First-principles data

* GeHf3O8 in C2, no. 5, strained +2.25% in shear between [001] and [010]: PBEsol mean nearest-neighbor separation 1.851 Å, smallest first-neighbour distance of oxygen 1.745 Å, longest O–neighbour distance in the first coordination sphere 1.943 Å
* SiGeAs2O in P21, no. 4: SevenNet-l3i5 (machine-learned potential) (remark: doubtful: it relaxed to a cell whose proportions differ from the given one's by over 8%) polycrystalline shear modulus in the Voigt-Reuss-Hill approximation 11.11 GPa, VRH-averaged elastic modulus E 27.94 GPa, Poisson's ratio (Hill) 0.258, longitudinal sound speed in the polycrystalline material 2.849 km/s, transverse elastic wave velocity in the polycrystal 1.628 km/s, θ_D from elastic constants 194.8 K